compound, symmetry, functional, result
Au3La4Zn, Pmm2, r2SCAN meta-GGA, nearest neighbours (Au–Zn) 3.00 Å; nearest neighbours (Au–Au) 3.11 Å; nearest neighbours (La–Au) 3.17 Å; nearest neighbours (La–Zn) 3.19 Å
CuNbSc, P4/nmm, r2SCAN meta-GGA, nearest neighbours (Sc–Cu) 2.69 Å; nearest neighbours (Nb–Nb) 2.71 Å
Y2Zr3Rh4, P21/c, r2SCAN meta-GGA, nearest neighbours (Zr–Rh) 2.66 Å; nearest neighbours (Y–Rh) 2.89 Å
EuZn13, Fm-3c, r2SCAN meta-GGA, nearest neighbours (Zn–Zn) 2.52 Å; nearest neighbours (Eu–Zn) 3.50 Å
Mn2Se6V, C2/m, r2SCAN+rVV10, nearest neighbours (Mn–Se) 2.47 Å; nearest neighbours (V–Se) 2.51 Å
BaMgCu2, R-3m, r2SCAN meta-GGA, nearest neighbours (Mg–Cu) 2.64 Å; nearest neighbours (Ba–Cu) 3.12 Å
Br6ErInRb2, P21/c, r2SCAN+rVV10, nearest neighbours (Er–Br) 2.75 Å; nearest neighbours (In–Br) 3.17 Å; nearest neighbours (Rb–Br) 3.39 Å
MgMoNiO9P2, Pnma, r2SCAN+U, nearest neighbours (P–O) 1.52 Å; nearest neighbours (Mo–O) 1.89 Å; nearest neighbours (Mg–O) 2.00 Å; nearest neighbours (Ni–O) 2.06 Å